monoclinic In2Ga2AlAs5 (#8) (uniaxial ε_[001] = +1.5%, ε⊥ = 0) was studied in HSE06@PBE, where its theoretical direct gap Eg,dir equals 0.750 eV. monoclinic Co2PtNiSi4 (#6) (pressure: 4.5 GPa) was studied in DFT (PBEsol), where its D(E) averaged from about 0.2 eV below to about 0.2 eV above EF equals 0.292 states/eV per atom.